DFT (r2SCAN) run on HfNTe in No. 12 finished: ρ_calc = 8.47 g/cm³, formation energy with respect to competing phases = 34 meV atom⁻¹, E_coh = 5.81 eV/atom, electronic density of states at the Fermi level N(EF) = 0.26 per eV per atom
DFT (r2SCAN) run on Ca8AuB5N10 in No. 123 finished: formation enthalpy = -1.2 eV/atom
r²SCAN+rVV10 run on YSb3Se6 in No. 11, (001) facet finished: surface energy γ = 0.2 J/m^2
HSE06 with spin-orbit coupling where it matters, averaged at 300 K, over all directions run on BaAgTeF in No. 129 finished: ⟨mh*⟩ (HSE06) = 0.58 m0
DFT (r2SCAN) run on NaZr6C3O6 in No. 162 finished: ρ_calc = 5.03 g/cm³, formation energy with respect to competing phases = 140 meV atom⁻¹, E_coh = 7.06 eV/atom, electronic density of states at the Fermi level N(EF) = 0.18 per eV per atom
DFT (r2SCAN) run on rock-salt rubidium fluoride finished: ρ_calc = 3.88 g/cm³, formation energy with respect to competing phases = -527 meV atom⁻¹, E_coh = 3.68 eV/atom [observed: density = 3.843 g/cm³ (rock salt, 300 K, X-ray density), cohesive energy = 717 kJ/mol, or 3.72 eV per atom (heats of formation)]
DFT (r2SCAN) run on Pb2AlNbO6 in No. 225, (100) facet finished: surface energy γ = 0.8 J/m^2
DFT (r2SCAN) run on LiMg4RhF12 in No. 109 finished: formation enthalpy = -3.3 eV/atom
hybrid DFT (HSE06) run on SO2 (sulfur dioxide) in No. 41 finished: theoretical Eg = 4.3 eV
DFT (r2SCAN) run on ScNb2O6 in No. 14 (remark: the magnetic order is undecided) finished: maximum local moment m_max = 0.22 μ_B, magnetization = 0.10 T, absolute spin polarisation at the Fermi level = 68 %, energy of the lowest non-ferromagnetic order relative to the ferromagnetic state = 3 meV per magnetic atom
DFT (r2SCAN) run on MgMoO4 in Cmcm, (011) surface finished: surface energy γ = 0.5 J/m^2
r²SCAN+rVV10 run on PbZn2O4 in P4122 finished: magnetic moment per atom = 0.0 μB per atom
DFT (r2SCAN) run on LaSi2 (lanthanum disilicide) in No. 191, (21-31) facet finished: surface energy γ = 0.8 J/m^2
DFT (r2SCAN) run on Mn2FeCo5Sn2 in No. 139 finished: mean atomic volume = 14 A^3/atom
hybrid DFT (HSE06) run on Li3Ga7Ge6N16 in No. 173 finished: theoretical Eg = 3.6 eV
r²SCAN+rVV10 run on RbWO3 in No. 194 finished: formation enthalpy = -2.2 eV/atom
DFT (r2SCAN) run on Ca5Pt3 in No. 193, (11-22) facet finished: work function = 2.8 eV
PBE0 run on Cs3VMo2(SO4)6 in No. 147 finished: bandgap calculated with spin–orbit coupling (SOC) = 3.00 eV, ρ_calc = 3.48 g/cm³, formation energy with respect to competing phases = 1 meV atom⁻¹
DFT (r2SCAN) run on Mo2Tc2C3 in P63/mmc, (10-10) surface finished: work function = 4.9 eV
DFT-PBEsol run on Ta11TcGe24 in No. 21 finished: mean atomic volume = 16 A^3/atom
G0W0@r²SCAN run on LuIn3O6 in No. 24, start: r²SCAN finished: smallest vertical quasi-particle gap at the G₀W₀ level with an r²SCAN reference = 3.56 eV, ΔEg (direct minus fundamental, G0W0 from r²SCAN) = 0.11 eV
hybrid DFT (HSE06) run on CsBaSr2Mg7Al9N16 in No. 1 finished: theoretical Eg = 3.5 eV
DFT (r2SCAN) run on Ba3Pd2 in C2/m, (20-3) surface finished: surface energy γ = 0.3 J/m^2
DFT (r2SCAN) run on Ca3Sc4O9 in No. 146, (01-15) facet finished: surface energy γ = 1.4 J/m^2
RPBE run on Nd2Ni2In in No. 65, (010) facet (remark: on the Nd side of (010), next to Nd and Ni) finished: RPBE energy barrier for dissociative chemisorption of N2(g) = 0.80 eV, activation barrier Ea for N2(ads) dissociation calculated with the RPBE functional = 1.33 eV, RPBE transition-state energy for N2 dissociation = 0.80 eV, final-state energy EFS for N2 dissociation (adjacent fragments, RPBE) = -1.24 eV
RPBE run on Fe5Pt4Au in No. 83, (211) facet, slab: large finished: RPBE adsorption energy of O = 0.13 eV
DFT (r2SCAN) run on HfPdAuIn in No. 216, (110) facet finished: surface energy γ = 1.4 J/m^2
the study of adsorption in HSE06+D4 (starting from r²SCAN's structures) run on KNb3O8 (potassium triniobate) in No. 63, (010) facet, slab: large finished: E_ads of OH (HSE06+D4) = 2.49 eV
hybrid DFT (HSE06) run on Ca2P2O7·H2O in No. 14 finished: theoretical smallest direct gap = 7.16 eV
hybrid DFT (HSE06) run on Be27PoS26 in No. 216 finished: theoretical Eg = 3.3 eV
DFT (r2SCAN) run on LaNiSi2 in No. 63, (001) facet, spin-restricted finished: surface energy γ = 1.4 J/m^2
DFT (r2SCAN) run on Ba2V2O5 in P4/mmm finished: formation enthalpy = -2.8 eV/atom